Simulation summary

* FeH₆MgRb₂ (P-3m1): DFT-LDA formation energy -0.40 eV/atom